Q: What does LAK give for Hf2Nb3V3S12 (No. 1) (remark: doubtful: it includes the strain energy of another functional's geometry)?
A: The mixing energy relative to HfNb3S6 and HfV3S6 in the R-3 structure is 6.169 meV/atom.